Calculated properties

- tetragonal (P42/nmc) Hf₀.₅Zr₀.₅O₂ doped with Mg on 3.12% of the cation sites, with compensating vacancies on 1.56% and uncompensated vacancies on 1.56% of the O sites, stress-free, one quasi-random Zr16Hf15MgO62 cell: r2SCAN+rVV10 cell volume per cation 33.14 Å3
- polar o-Hf₀.₅Zr₀.₅O₂ with 3.12% of the cations replaced by Sr and 1.56% of the O sites left vacant as compensation, (111) film at 0% biaxial strain, one quasi-random Zr16Hf15SrO63 cell, lowest unconstrained path found for polarization reversal in 32 formula units: r2SCAN+rVV10 cell volume per cation at the saddle point 33.68 Å3, calculated band-gap energy (at the transition state) 4.5 eV